Formula	Space group	Theory	Result
Ba₅Ca₃Nb₉O₂₇	R3, no. 146	r²SCAN	minimum directional plasma frequency 3.63 eV; maximum plasma frequency over all directions 3.65 eV; RMS Fermi velocity vF,rms 5.56 10⁵ m/s; ρ0λ 21.2 10⁻¹⁶ Ω m²; resistivity–mean free path product along the most favorable axis 21.2 10⁻¹⁶ Ω m²; ρλ along the worst axis 21.2 10⁻¹⁶ Ω m²
LuSi	Cmcm, no. 63	r²SCAN	minimum directional plasma frequency 2.49 eV; maximum plasma frequency over all directions 6.22 eV; RMS Fermi velocity vF,rms 5.76 10⁵ m/s; ρ0λ 16.0 10⁻¹⁶ Ω m²; resistivity–mean free path product along the most favorable axis 7.5 10⁻¹⁶ Ω m²; ρλ along the worst axis 45.9 10⁻¹⁶ Ω m²
ThPd₂	Cmcm, no. 63	r²SCAN	minimum directional plasma frequency 3.09 eV; maximum plasma frequency over all directions 4.83 eV; RMS Fermi velocity vF,rms 4.88 10⁵ m/s; ρ0λ 14.9 10⁻¹⁶ Ω m²; resistivity–mean free path product along the most favorable axis 11.5 10⁻¹⁶ Ω m²; ρλ along the worst axis 27.3 10⁻¹⁶ Ω m²
HfTaB₂P	P3m1, no. 156	r²SCAN	minimum directional plasma frequency 1.94 eV; maximum plasma frequency over all directions 2.37 eV; RMS Fermi velocity vF,rms 4.21 10⁵ m/s; ρ0λ 45.2 10⁻¹⁶ Ω m²; resistivity–mean free path product along the most favorable axis 40.2 10⁻¹⁶ Ω m²; ρλ along the worst axis 60.2 10⁻¹⁶ Ω m²
Zr₂BTe	P6₃/mmc, no. 194	GGA-PBE	minimum directional plasma frequency 3.23 eV; maximum plasma frequency over all directions 4.00 eV; RMS Fermi velocity vF,rms 4.17 10⁵ m/s; ρ0λ 15.6 10⁻¹⁶ Ω m²; resistivity–mean free path product along the most favorable axis 13.9 10⁻¹⁶ Ω m²; ρλ along the worst axis 21.0 10⁻¹⁶ Ω m²
CsCu4P2	Cmmm	r²SCAN	minimum directional plasma frequency 1.20 eV; maximum plasma frequency over all directions 4.97 eV; RMS Fermi velocity vF,rms 6.31 10⁵ m/s; ρ0λ 20.0 10⁻¹⁶ Ω m²; resistivity–mean free path product along the most favorable axis 13.9 10⁻¹⁶ Ω m²; ρλ along the worst axis 111.3 10⁻¹⁶ Ω m²
ScCu₂Si₂	I4/mmm, no. 139	r²SCAN+rVV10	minimum directional plasma frequency 4.20 eV; maximum plasma frequency over all directions 4.74 eV; RMS Fermi velocity vF,rms 7.60 10⁵ m/s; ρ0λ 18.4 10⁻¹⁶ Ω m²; resistivity–mean free path product along the most favorable axis 18.3 10⁻¹⁶ Ω m²; ρλ along the worst axis 18.6 10⁻¹⁶ Ω m²
PrRh₃B₂	P6/mmm, no. 191	GGA-PBEsol	minimum directional plasma frequency 3.25 eV; maximum plasma frequency over all directions 7.11 eV; RMS Fermi velocity vF,rms 4.72 10⁵ m/s; ρ0λ 10.4 10⁻¹⁶ Ω m²; resistivity–mean free path product along the most favorable axis 5.1 10⁻¹⁶ Ω m²; ρλ along the worst axis 21.5 10⁻¹⁶ Ω m²
Zr₅Si₃S	P6₃/mcm, no. 193	GGA-PBEsol	minimum directional plasma frequency 2.37 eV; maximum plasma frequency over all directions 3.28 eV; a-axis plasma frequency 2.37 eV; plasma frequency for light polarized along b 2.37 eV; plasma energy along the c direction 3.28 eV; RMS Fermi velocity vF,rms 3.85 10⁵ m/s
Ti₂Pd₃Pt₃	P6₃/mmc, no. 194	r²SCAN	minimum directional plasma frequency 2.27 eV; maximum plasma frequency over all directions 3.02 eV; ρ0λ 33.5 10⁻¹⁶ Ω m²; resistivity–mean free path product along the most favorable axis 21.7 10⁻¹⁶ Ω m²; ρλ along the worst axis 45.9 10⁻¹⁶ Ω m²; RMS Fermi velocity vF,rms 3.95 10⁵ m/s
CeBeB	P-62m	r²SCAN	minimum directional plasma frequency 1.80 eV; maximum plasma frequency over all directions 2.47 eV; RMS Fermi velocity vF,rms 1.46 10⁵ m/s; ρ0λ 18.9 10⁻¹⁶ Ω m²; resistivity–mean free path product along the most favorable axis 13.0 10⁻¹⁶ Ω m²; ρλ along the worst axis 24.4 10⁻¹⁶ Ω m²
D022-TiGa3	I4/mmm	r²SCAN	minimum directional plasma frequency 4.49 eV; maximum plasma frequency over all directions 4.98 eV; RMS Fermi velocity vF,rms 6.49 10⁵ m/s; ρ0λ 14.3 10⁻¹⁶ Ω m²; resistivity–mean free path product along the most favorable axis 13.9 10⁻¹⁶ Ω m²; ρλ along the worst axis 15.1 10⁻¹⁶ Ω m²
Pt2Ga3	P-3m1	r²SCAN	minimum directional plasma frequency 3.93 eV; maximum plasma frequency over all directions 5.85 eV; RMS Fermi velocity vF,rms 8.42 10⁵ m/s; ρ0λ 16.2 10⁻¹⁶ Ω m²; resistivity–mean free path product along the most favorable axis 13.5 10⁻¹⁶ Ω m²; ρλ along the worst axis 27.1 10⁻¹⁶ Ω m²
ThAs2	I4/mmm	r²SCAN+rVV10	minimum directional plasma frequency 3.16 eV; maximum plasma frequency over all directions 4.86 eV; RMS Fermi velocity vF,rms 7.77 10⁵ m/s; ρ0λ 21.7 10⁻¹⁶ Ω m²; resistivity–mean free path product along the most favorable axis 17.8 10⁻¹⁶ Ω m²; ρλ along the worst axis 38.6 10⁻¹⁶ Ω m²
ZrB₁₂	Fm3̄m, no. 225	GGA-PBEsol	minimum directional plasma frequency 6.57 eV; maximum plasma frequency over all directions 6.57 eV; RMS Fermi velocity vF,rms 11.38 10⁵ m/s; ρ0λ 13.0 10⁻¹⁶ Ω m²; resistivity–mean free path product along the most favorable axis 13.0 10⁻¹⁶ Ω m²; ρλ along the worst axis 13.0 10⁻¹⁶ Ω m²
inverse Heusler Fe₂RhGe	-	GGA-PBE	minimum directional plasma frequency 4.36 eV; maximum plasma frequency over all directions 4.36 eV; RMS Fermi velocity vF,rms 4.86 10⁵ m/s; ρ0λ 13.9 10⁻¹⁶ Ω m²; resistivity–mean free path product along the most favorable axis 13.9 10⁻¹⁶ Ω m²; ρλ along the worst axis 13.9 10⁻¹⁶ Ω m²
Sr₄AlGe₃	Pmm2, no. 25	r²SCAN	minimum directional plasma frequency 0.47 eV; maximum plasma frequency over all directions 2.94 eV; RMS Fermi velocity vF,rms 4.55 10⁵ m/s; ρ0λ 50.6 10⁻¹⁶ Ω m²; resistivity–mean free path product along the most favorable axis 27.2 10⁻¹⁶ Ω m²; ρλ along the worst axis 713.1 10⁻¹⁶ Ω m²
SrInSn	P6₃mc, no. 186	GGA-PBE	minimum directional plasma frequency 2.22 eV; maximum plasma frequency over all directions 4.68 eV; RMS Fermi velocity vF,rms 6.93 10⁵ m/s; ρ0λ 32.5 10⁻¹⁶ Ω m²; resistivity–mean free path product along the most favorable axis 16.2 10⁻¹⁶ Ω m²; ρλ along the worst axis 65.1 10⁻¹⁶ Ω m²
La₂Ru₂I	P6₃/mmc, no. 194	GGA-PBEsol	minimum directional plasma frequency 0.99 eV; maximum plasma frequency over all directions 2.66 eV; RMS Fermi velocity vF,rms 2.18 10⁵ m/s; ρ0λ 22.4 10⁻¹⁶ Ω m²; resistivity–mean free path product along the most favorable axis 16.1 10⁻¹⁶ Ω m²; ρλ along the worst axis 104.7 10⁻¹⁶ Ω m²
Y4ScGe3	P-31m	GGA-PBE	minimum directional plasma frequency 1.54 eV; maximum plasma frequency over all directions 1.74 eV; RMS Fermi velocity vF,rms 2.02 10⁵ m/s; ρ0λ 41.6 10⁻¹⁶ Ω m²; resistivity–mean free path product along the most favorable axis 32.5 10⁻¹⁶ Ω m²; ρλ along the worst axis 48.4 10⁻¹⁶ Ω m²
Pd₂Tl	P6₃/mmc, no. 194	r²SCAN	minimum directional plasma frequency 3.68 eV; maximum plasma frequency over all directions 5.89 eV; RMS Fermi velocity vF,rms 7.61 10⁵ m/s; ρ0λ 14.3 10⁻¹⁶ Ω m²; resistivity–mean free path product along the most favorable axis 11.8 10⁻¹⁶ Ω m²; ρλ along the worst axis 24.6 10⁻¹⁶ Ω m²
Ba₃NTe	P6₃/mmc, no. 194	GGA-PBE	minimum directional plasma frequency 2.59 eV; maximum plasma frequency over all directions 2.68 eV; RMS Fermi velocity vF,rms 3.27 10⁵ m/s; ρ0λ 24.5 10⁻¹⁶ Ω m²; resistivity–mean free path product along the most favorable axis 23.1 10⁻¹⁶ Ω m²; ρλ along the worst axis 25.3 10⁻¹⁶ Ω m²
TlTa2Se4	Imm2	r²SCAN	minimum directional plasma frequency 0.40 eV; maximum plasma frequency over all directions 2.72 eV; RMS Fermi velocity vF,rms 3.44 10⁵ m/s; ρ0λ 37.8 10⁻¹⁶ Ω m²; resistivity–mean free path product along the most favorable axis 23.1 10⁻¹⁶ Ω m²; current spin polarisation (positive for majority spin) 0.0 %
MoMn₂B₄	Immm, no. 71	GGA-PBE	minimum directional plasma frequency 3.55 eV; maximum plasma frequency over all directions 4.55 eV; RMS Fermi velocity vF,rms 4.33 10⁵ m/s; ρ0λ 13.1 10⁻¹⁶ Ω m²; resistivity–mean free path product along the most favorable axis 10.4 10⁻¹⁶ Ω m²; ρλ along the worst axis 17.7 10⁻¹⁶ Ω m²